DFT results

Q: What does DD-PBE0 on HSE06 geometries give for a tantalum-for-hafnium substitution (Ta_Hf) in baddeleyite-type hafnia (charge 0, spin 1/2, about C1 symmetry, nucleus: Hf with 7 O at 2.05 to 2.25 Å, 3.44 Å from the atom with the most spin) (remark: hardly checked against measurements for such a metal; the isotropic part lacks core polarization)?
A: The isotropic component of the ¹⁷⁷Hf hyperfine tensor is 9.76 MHz and the ¹⁷⁷Hf anisotropic hyperfine parameter b (A∥ = a + 2b) is 0.31 MHz.